Computed values

| Crystal | Space group | System | Method | Remark | Result |
|---|---|---|---|---|---|
| α-Al2O3 | R-3c | interstitial N, in its lowest form at each charge | DFT-r2SCAN | not checked against measurements | relaxation volume (charge 0) 10.8 Å³ |
| Ni3Al | Pm-3m | chlorine interstitial migration, at the highest-energy saddle point for 3D diffusion, Cl coordinated by 3 Ni and 1 Al | DFT-r2SCAN | run without spin, though r2SCAN would give the crystal moments; rough, from a coarse k-mesh | relaxation volume 23.7 Å³ |